Simulation summary

crystal  space group  system  functional  remark  result
amorphous In3GaZn2O8 capped with amorphous HfO2  -  In atom (bonded to 5 O at 2.11 to 2.25 Å; 2.4 Å from the defect's centre; 0.1 Å into the amorphous In3GaZn2O8 from the interface) at an O vacancy (charge +2; 0.7 Å into the amorphous In3GaZn2O8 from the interface) in a stack  PBEsol ΔSCF on HSE06 geometries  atoms' shifts narrowly missed their lab check; one small model of the interface  final-state relaxation component of the indium 3d photoemission shift from the average line inside the amorphous In3GaZn2O8 before the defect is introduced -0.08 eV
CF2O* → CF2* + O* on Rh(100)  -  -  harmonic transition-state theory on RPBE//rev-vdW-DF2  -  base-10 logarithm of the per-site reverse rate constant in s⁻¹ at 300 °C and unit coverages 3.8; log10 of the probability of reaction per surface impingement from the gas at 300 °C -13.1
free-standing ZrO2 slab (parent phase: tetragonal P42/nmc, orientation: (110), cation layers: 2)  -  indexed using lattice constants 3.6 × 3.6 × 5.2 Å, uncoated, variable-cell relaxation in plane, as-cut area basis  r²SCAN+rVV10  not checked against measurements  bulk energy of the parent phase with respect to monoclinic P21/c bulk 60.9 meV per cation
AlN  -  Zn on the Al site paired with the H interstitial, q = +1, S = 1/2, approximate Cs symmetry  HSE06 hybrid DFT  -  net unpaired spin on all aluminum atoms combined 0.00 electrons; net unpaired spin on all hydrogen atoms combined 0.00 electrons; net unpaired spin on all nitrogen atoms combined 0.95 electrons; net unpaired spin on all zinc atoms combined 0.05 electrons
free-standing defect-free H-phase MoS2 monolayer with one Ta adatom, at 4% biaxial tensile strain  -  -  r²SCAN+rVV10  not checked against measurements; the highest hop lies on one face, not in the crossing; assumes that the spin changes freely  energy barrier for passing through the monolayer from its lowest-energy site 2.76 eV
amorphous SiO2 with 4.1×10¹⁴ F atoms/cm²  -  ligand transfer F* + HCOOH → HCOO* + HF, which hands HCOO to a top Si atom (originally bonded to 3 O and 1 F), surface unit cell of 1.45 nm²  RPBE//r²SCAN+rVV10  r2SCAN+rVV10 missed its lab check on barriers; one patch of a glass that a learned potential made; the surface is metastable, as it has a lower form  activation energy from the adsorbed state 0.94 eV; relative energy of the transition state, with the separated reactants as zero 1.15 eV; backward barrier from the adsorbed product state 0.56 eV; overall activation energy with desorption included, taken as the largest climb from any state to a later one 1.15 eV
hydroxylated rutile SnO2(110), with 4.7 terminal OH and 4.7 bridging OH per nm²  -  reaction O-H* + Hf(NMe2)4 → O-Hf(NMe2)3* + HNMe2 (first ligand exchange), 1.29 nm² cell  rev-vdW-DF2//r²SCAN+rVV10  not checked against measurements; sensitive to the slab's thickness  reaction energy from separated reactants to adsorbed products, before desorption -1.89 eV
thermal ALD of HfSi on Si-terminated HfSi(210) (axes b < c < a) from HfI4, then SiCl4, then H2  -  doses: 10 Pa for 2 s then 100 Pa for 10 s then 100 Pa for 10 s, with 5 s purges  a mean-field microkinetic model on rev-vdW-DF2 (worse than guessing on published processes)  this model missed its lab check; some by-products' volatility is assumed; whether it grows is reversed if a metal atom can join or leave the film with one halogen; no growth of HfSi; that may be false, as this functional puts deposition too far uphill; not yet steady  net Hf growth per cycle at 300 °C 0.00 atoms/nm²; net Si growth per cycle at 300 °C 0.0062 atoms/nm²
the reaction RuCl4* → RuCl3* + Cl* on Ru(0001) precovered with 4.9 C2H5 per nm²  -  1.02 nm² cell  rev-vdW-DF2  this method missed its lab check on clean surfaces' barriers; the layer has a lower arrangement that the search missed; the barrier may be too high, as the path starts above the reactants' lowest state; the layer rearranges into a higher form than its reference, and a lower one may exist; the search may have missed a lower arrangement of the layer; any barrier to entering the layer is left out  apparent activation energy relative to the gas-phase reactant -3.36 eV
beta-Ga2O3  C2/m  S on O's site next to interstitial H, on the O site with 3 Ga neighbours at a mean 1.91 Å, net spin 1 μB at charge +2 and 0 μB at charge +1  HISS  one charge is never the lowest (negative U); the pair isn't bound at some charges; such values missed their lab check  reorganization energy in charge state +2, from the optimized geometry of charge state +1 1.08 eV; electron–phonon coupling strength (Huang–Rhys factor) in charge state +2, from the geometry of charge state +1 32; effective vibrational quantum ħΩ at charge +2 along the generalized coordinate Q between charge states +2 and +1 27 meV; reorganization energy in charge state +1, from the optimized geometry of charge state +2 1.17 eV; electron–phonon coupling strength (Huang–Rhys factor) in charge state +1, from the geometry of charge state +2 34; effective vibrational quantum ħΩ at charge +1 along the generalized coordinate Q between charge states +2 and +1 29 meV
monoclinic HfO2  P21/c  Al on Hf's site next to a vacancy of O, on the O site with 3 Hf neighbours at a mean 2.08 Å, net spin 1 μB at charge 0 and 0 μB at charge -1, in a metastable form at charge -1  HSE06 hybrid DFT  -  configuration coordinate displacement ΔQ for the 0/-1 transition 3.22 amu^½ Å; maximum atomic displacement between charge states 0 and -1 0.21 Å
aqueous cleavage, by acid hydrolysis with H3O⁺, of the Ga-O bond of Ga(OH)2(H2O)-OSi(OH)3 in a cluster model of gallium silicate  -  1 M etchant, +3 explicit H2O, hydrolytic cleavage  LC-ωPBE-D3(BJ)/SMD//B3LYP-D4  this method missed its lab check; includes the metal's uptake of water; the metal may hold too few waters; forms with a further bridge, which can be much lower, were left out  Gibbs energy change ΔG for forming the prereaction complex from the separated reactants at 25 °C -1.4 kJ/mol; Gibbs energy ΔG of the post-reactive complex relative to the reactants at infinite separation (25 °C) 8.0 kJ/mol
interfacial O-vacancy–NH complex at the amorphous Al2O3/β-Ga2O3(-201) interface  -  1.1 angstroms inside the Al2O3 (amorphous) from interface 1  HSE06 hybrid DFT  one site in one model; a metastable level; the passivant doesn't stay bonded at the defect; its depth differs with its charge; this method missed its lab check  (+2/+1) charge transition level above the VBM of β-Ga2O3 1.32 eV
a-InGaZnO (In:Ga:Zn = 1:2:1)  -  O atom (bonded to 2 Ga and 1 Zn; 3.36 Å from the defect) at interstitial H (charge +1; as a hydroxyl; nearest metals Ga at 2.3 Å, Ga at 2.6 Å, In at 2.7 Å, Ga at 2.8 Å and In at 3.0 Å)  HSE06 on r²SCAN geometries  such values missed their lab check; a learned potential made the glass  ¹⁷O C_Q 4.29 MHz
Al3Ir  P6_3/mmc  free-standing 0.43 nm thick (11-20) film, number of atomic layers: 2, T: 300 K, transport axis: [1-100]  RPBE on rescaled r²SCAN geometries  not checked against measurements  Sharvin conductance per width GSh/W at a Fermi-level offset of -0.2 eV 2.69 G₀/nm; Sharvin conductance per width GSh/W at a Fermi-level offset of -0.1 eV 2.28 G₀/nm; Sharvin conductance per width GSh/W at a Fermi-level offset of +0.1 eV 3.72 G₀/nm; Sharvin conductance per width GSh/W at a Fermi-level offset of +0.2 eV 3.24 G₀/nm
Pt2Al3  P-3m1  free-standing 1.18 nm diameter [2-1-10] nanowire, 29 atoms per unit cell, composition Al17Pt12, T = 300 K, transport along the wire axis  RPBE on rescaled r²SCAN geometries  not checked against measurements; partly reconstructed from the ideal cut  ballistic conductance at E − EF = -0.2 eV 6.84 G₀; ballistic conductance at E − EF = -0.1 eV 6.21 G₀; ballistic conductance at E − EF = +0.1 eV 5.54 G₀; ballistic conductance at E − EF = +0.2 eV 6.04 G₀